DFT results

bismuth selenobromide (space group No. 186), 2D sheet, N = 2 layers by PBEsol+D3(BJ) (remark: doubtful) → electron affinity 5.05 eV